Simulation summary

compound & space group & system & functional & remark & result \\
\hline
rearranged form of bare C54-TiSi2(001), after adsorbing 3.8 Cl per nm² & - & removal of one surface atom as TiCl(g), in-plane supercell area: 1.57 nm2 & r2SCAN+rVV10 & not checked against measurements; a rebuilt layer, which a real surface needn't reach; an upper bound & energy required for removal at the least strongly held site found, any ligands being taken from the surface 5.79 eV \\
monoclinic InGaZnO4 & P2/m, #10 & magnesium–oxygen complex (Mg_Zn–O_i), Ga and Zn ordered in rows, charge +1, spin 1/2, about Cs symmetry, nucleus: In with 6 O at 2.08 to 2.24 Å, 2.23 Å from the atom with the most spin, mean of 2 alike & r2SCAN on HSE06 geometries & the isotropic part lacks core polarization & isotropic hyperfine coupling constant a_iso for ¹¹⁵In -34.4 MHz; axial component of the ¹¹⁵In hyperfine tensor, (A∥ − a_iso)/2 -1.07 MHz \\
clean Si(001)-2×1 with a single P atom at the nearest non-bonded equivalent surface site & - & reaction SiH3CH3(g) → SiH2CH3* + H* (dissociative adsorption) at the two atoms of one dimer (bare Si and bare Si), 2.36 nm² simulation cell & RPBE//r2SCAN+rVV10 & r2SCAN+rVV10 missed its lab check on barriers & Ea (relative to the adsorbed state) 0.23 eV; TS energy vs. separated reactants 0.29 eV; barrier for the reverse reaction 2.04 eV; energetic span of the reaction path (largest rise from any state to a later one) 0.29 eV \\
a 3-layer stack of InSe in AbbA BccB AbbA stacking & - & sites lettered from the bottom, anions in capitals & r2SCAN+rVV10 & - & interlayer distance between the facing atomic planes of layers 1 and 2 from the bottom 3.122 angstrom; interlayer distance between the facing atomic planes of layers 2 and 3 from the bottom 3.122 angstrom \\
fully oxygen-covered TiN(111), with the O adatoms extending the N sublattice and a third of them carrying H & - & surface O atom (bonded to H and 3 Ti; level with the adsorbate-free surface's top heavy atom) beside adsorbed atomic H, at a coverage of 1.08/nm² & RPBE ΔSCF on r2SCAN+rVV10 geometries & its lab check passed, but had no case like this; an idealized termination; at best metastable, as a reacted form is lower & O 1s core-level binding energy (CLBE, Fermi-level reference, aligned to one measured peak) 532.68 eV \\
the gas-phase dissociative electron attachment e⁻ + InEt2(hmds) → InEt2⁻ + hmds & - & hmds: bis(trimethylsilyl)amido & r2SCAN-D4//ωB97X-D3(BJ) & not checked against measurements & thermochemical reaction threshold ΔE(0 K) 2.17 eV \\
single Cu adatom on the Cu/Mo(110) surface alloy with 25% Cu in the top layer & - & - & RPBE & the same calculation in r2SCAN+rVV10 missed its lab check on metal adatoms; the added element's arrangement is assumed & adsorption energy relative to the free atom (negative = bound) -2.921 eV \\
4H-SiC & P63mc, #186 & boron–fluorine complex (B_C–F_i), 4H host, nearly Cs-symmetric S = 1/2 center at the carbon k site, net charge +1 & r2SCAN on HSE06 geometries & - & net spin magnetization summed over all B sites 0.36 electrons; net spin magnetization summed over all C sites 0.38 electrons; net spin magnetization summed over all F sites 0.05 electrons; net spin magnetization summed over all Si sites 0.22 electrons \\
dissociative attachment process e + GeHBr3 → Br⁻ + GeHBr2 in the gas phase & - & - & r2SCAN-D4//ωB97X-D3(BJ) & not checked against measurements & thermochemical reaction threshold ΔE(0 K) -0.10 eV \\
amorphous Si3N4 with 4.3 NH2 and 4.3 NH per nm² & - & MoOF4 adsorbed on a full inhibitor layer of acetylacetone (enol) (bound by Hacac + NH2* → C5H7O2* + NH3; 3.4 per nm²), 1.16 nm² cell, gas at 10 Pa & transition-state theory on rev-vdW-DF2//r2SCAN+rVV10 & not checked against measurements; one patch of a glass that a learned potential made; the slab has a lower form; with estimated vibrations & base-10 logarithm of the equilibrium fractional coverage of the intact adsorbate at 400 °C, without reactions -4.1 \\
H_i near the a-ZrO2/a-SiO2 interface & - & z = 1.3 Å into a-SiO2 (z = 0 at interface 1), nearest bonded atoms 1 O at q = +1 and 1 Si at q = -1 & TASK & one site in one model; its depth differs with its charge; the same calculation in HSE06 missed its lab check & (+1/-1) charge transition level above the a-ZrO2 VBM 3.27 eV \\
silylation channel of the gas-phase HfI4 + Si2H6 reaction leading to Hf(SiH3)I3 + SiH3I & - & - & transition-state theory with Eckart tunneling on PBE0-D3(BJ)//ωB97X-D3(BJ) & not checked against measurements & log10 k at 100 °C (high-pressure limit, k in cm³ molecule⁻¹ s⁻¹) -31.4; log10 k at 200 °C (high-pressure limit, k in cm³ molecule⁻¹ s⁻¹) -27.8; log10 k at 300 °C (high-pressure limit, k in cm³ molecule⁻¹ s⁻¹) -25.5; log10 k at 400 °C (high-pressure limit, k in cm³ molecule⁻¹ s⁻¹) -23.8 \\
aqueous-phase reaction of Mo(O)2(OH)(OMo(O)2(OH)) with H2O to give two molecules of Mo(O)2(OH)2 & - & 1 molar in pure water, molecules treated as undissociated, explicit solvent omitted & r2SCAN-D4/SMD//B3LYP-D4 & checked against only a few measurements & ΔG_rxn at 25 °C 2.4 kJ mol⁻¹ \\
monoclinic WAl4 & Cm, #8 & - & rev-vdW-DF2 & - & nearest-neighbor Al-Al distance 2.635 angstrom; nearest Al–W separation 2.546 angstrom; nearest-neighbor W-W distance 3.345 angstrom \\
Al at the Cu site of the metastable Σ5 (310)[001] symmetric tilt boundary in θ-phase CuAl2 & - & boundary-plane supercell of 0.91 nm² containing one antisite atom & GGA-PBEsol & not checked against measurements & segregation energy at the free surface minus that at the interface per antisite atom (both negative if bound), for the most stable site on either fracture surface -0.65 eV \\
ScAl7N8 & Cm & Si on N's site, an ordered alloy, on the 2a site with 4 Al neighbours at a mean 1.94 Å & G0W0 from r2SCAN + r2SCAN relaxation energies & the host's gap may be too narrow; not converged with the cell's size; not checked against measurements & acceptor ionization energy (0/−1) 3.08 eV \\
clean Ru(0001) & - & Cl atom (bonded to Ta) of intact adsorbed TaCl5, at a coverage of 0.99/nm² & r2SCAN ΔSCF on r2SCAN+rVV10 geometries & its lab check passed, but had no case like this; a charge-transfer final state, so the main line may lie higher & Cl 2p3/2 core-level binding energy (CLBE, Fermi-level reference, aligned to one measured peak) 197.72 eV \\
amorphous Al2O3 with 7.2 OH per 100 Å² of surface & - & reaction C3H9OSi* + H* → C3H10OSi at a full inhibitor layer of chlorotrimethylsilane (bound by SiMe3Cl + H* → SiC3H9* + HCl; 2.7 per nm²), 1.11 nm² periodic slab model & transition-state theory on HSE06-D3(BJ)//r2SCAN+rVV10 & r2SCAN+rVV10 missed its lab check on layers' densities and losses; one patch of a glass that a learned potential made; the slab has a lower form & Arrhenius Ea of the forward reaction at 250 °C 0.38 eV; decadic logarithm of the rate constant for the forward step in s⁻¹ at 250 °C 9.2; lg(k_rev/s⁻¹), T = 250 °C 12.3; Arrhenius activation energy for product desorption into the gas phase at 250 °C 1.02 eV; common logarithm of k_des in s⁻¹ for the volatile product at 250 °C 8.8 \\
wurtzite AlN with 41.7% Lu on the cation sublattice & - & fully relaxed, single Al28Lu20N48 SQS & LDA & the same calculation in r2SCAN+rVV10 missed its lab check & ordinary component of the high-frequency dielectric tensor, E ⊥ c 5.63; extraordinary component of the high-frequency dielectric tensor, E ∥ c 5.86 \\
4H-SiC (space group P6₃mc) in which Ge replaces 2.08% of the C atoms (1.0×10²¹ cm⁻³) & - & ordered neutral k-site dopants, 4 Si neighbors, undoped-host lattice (r2SCAN), site sym. 3m, w/o SOC & r²SCAN & the same calculation in HSE06 missed its lab check; another form is close in energy, and other methods may prefer it; other states lie between the host-like edges & computed energy gap change due to doping, between the band edges of host character -0.315 eV \\
C on O's site with added F near the interface of amorphous Al2O3 on amorphous InGaZnO4 & - & 2.8 Å into the amorphous InGaZnO4 from interface 1 & TASK & one site in one model; includes a wider rearrangement of the stack; an unsure charge correction; the same calculation in HSE06 missed its lab check & (+4/+3) charge transition level above the a-InGaZnO4 VBM 1.08 eV \\
α-cristobalite SiO2(101) surface with 4.9 single silanol groups per nm² & - & In atom (in Cl3HHfInO2; bonded to 2 O, and to 2 O of the surface) of the adsorbed product of the step In-O-H* + HfCl4 → In-O-HfCl3* + HCl (earlier: InMe3 binds at O-H and loses Me as CH4, then H2O replaces the grafted group's Me with OH, releasing CH4 (twice)), at a coverage of 0.61/nm² & r2SCAN+rVV10 & the product may have lower forms & shortest In-O bond distance 1.99 angstrom; maximum In–O bond length 2.00 angstrom; d_min(In_ads–O_surf) 1.99 angstrom; longest In–O bond length to the surface 2.24 angstrom; height relative to the topmost heavy atom of the surface before adsorption 1.0 angstrom \\
single Pb atom on S-deficient freestanding monolayer 1H-MoS2, one S atom removed from the top surface & - & adsorption from the upper side, relaxed & r2SCAN+rVV10 & this method missed its lab check & height relative to the layer mid-plane (negative below) 2.44 angstrom \\
free-standing (011) slab of polar orthorhombic (Pca21) HfO2 with 8 cation layers & - & polarization along c, 1 NH2⁻ adsorbed on the positive surface and 1 H⁺ on the negative surface per 37 Å² cell & LDA on r2SCAN+rVV10 geometries & not checked against measurements; sensitive to the arrangement of H & E_vac at the face with positive polarisation charge referenced to E_vac at the face with negative polarisation charge 0.75 eV \\
isolated Rh atom on F–Si(111) with one F bonded to every outermost Si atom & - & - & transition-state theory on r2SCAN+rVV10 & this method missed its lab check on barriers; it lies within the top layers, so is no ordinary adatom; may depend on the cell and k-mesh; an idealized termination & hopping rate per path in the easiest direction at 25 °C 4.5e-18 s⁻¹; hopping rate per path in the easiest direction at 100 °C 3.4e-12 s⁻¹; hopping rate per path in the easiest direction at 250 °C 1.7e-05 s⁻¹; hopping rate per path in the easiest direction at 400 °C 0.091 s⁻¹ \\
P42/nmc tetragonal HfO2, Mg on 3.12% of cation sites, compensating O vacancies on 1.56% of O sites & - & 0% biaxial strain relative to the polar phase's (001) plane, lowest-energy orientation for this phase, one Hf31MgO63 SQS cell & GGA-PBEsol & not checked against measurements; the tetragonal cell is distorted, and is tetragonal only on average & tr(ε∞)/3 5.04 \\
the reaction CH3CC* → CH2CC* + H* on Si-terminated PtSi(011) (axes b < a < c) & - & - & rev-vdW-DF2 & - & C–H distance in the transition state, breaking bond 1.83 angstrom; magnitude of the imaginary frequency at the transition state in the rigid-slab approximation 369 1/cm; net charge on the adsorbate at the saddle point (Bader partitioning) -1.23 e; ΔZPE‡ (forward) -0.18 eV \\
SiH3Cl(ads) → SiH2Cl(ads) + H(ads) on Si-terminated tetragonal MoSi2(112) & - & - & r2SCAN+rVV10//rev-vdW-DF2 & not checked against measurements & reaction energy at infinite separation of the adsorbed species -1.24 eV \\
stack of SiO2 on Si0.75Ge0.25(110) strained to Si & - & interface ID: 2 & TASK & one small model of the interface; the same calculation in HSE06 missed its lab check & VBO, Si0.75Ge0.25 relative to a-SiO2, Ev(Si0.75Ge0.25) − Ev(a-SiO2) 3.63 eV; CB offset for electrons in Si0.75Ge0.25 at the barrier of amorphous SiO2, EC(a-SiO2) − EC(Si0.75Ge0.25) 4.05 eV \\
aqueous Si-O scission with HCl as the etching species (Si(OH)3-OSiH3 cluster for SiO2) & - & associative reaction path, 1 M etchant as a preformed complex, 3 added explicit waters & ωB97M-V/SMD//B3LYP-D4 & this method missed its lab check & overall free-energy barrier ΔG‡ (25 °C, largest climb from the reactants or any earlier minimum) 85.3 kJ mol⁻¹; log10 k (Eyring, per bond, k in s⁻¹, 25 °C, 1 M preassociated etchant) -2.1 \\
3C-SiC (F-43m) with Te on 3.7% of the Si sites (1.8×10²¹ cm⁻³) & - & periodic array of neutral dopants, at the undoped r2SCAN lattice, site symmetry -43m, no spin-orbit coupling & TASK on r2SCAN geometries & the same calculation in HSE06 missed its lab check; another form is close in energy, and other methods may prefer it & optical m* for n-type carriers 0.431 m0; unscreened plasma frequency 3.39 eV \\
cubic Cu & Fm-3m, #225 & kink in the A-type step on the (111) surface, no reconstruction, (659) vicinal surface with 8.3 Å wide terraces and a kink-kink distance of 8.8 Å, average for 7-fold coordinated Cu atoms (neighbors within 3.03 Å) & GGA-PBEsol & - & displacement u⊥ from the bulk lattice site (normal to the vicinal plane, positive outwards) -0.13 angstrom; mean signed deviation of bond lengths from their bulk values -2.0 %; occupied d-band center relative to the Fermi level -2.42 eV \\